{"formula": "Ni7Cu3", "sg": "C2/m", "case": "(110) surface, 10.1 Å film", "xc": "DFT-LDA", "remark": "doubtful: it includes the strain energy of another functional's geometry", "surface formation energy [J/m^2]": 3.07}